Computed values

ordered InP0.8As0.2 (space group R3m, No. 160), -3% isotropic strain within the (0001) plane / GGA-PBE / lattice strain Δd/d_0 of the (0001) planes 1.734 %
rock-salt ScN (space group Fm-3m) / HSE (remark: doubtful: the step to a band edge, which was taken from another method's bands, may not hold here) / theoretical band-gap energy 0.88 eV; vs experiment: band gap = 0.9 eV